Si(001)-(2×1) with all other surface sites capped by H, reaction SbCl3(g) → SbCl2* + Cl* (dissociative adsorption) at neighbouring atoms of two dimers in one row (bare Si and bare Si), 2.36 nm² cell | r2SCAN+rVV10 | Sb-Si bond length of the newly formed bond in the product 2.63 angstrom | Cl-Si bond length of the newly formed bond in the product 2.09 angstrom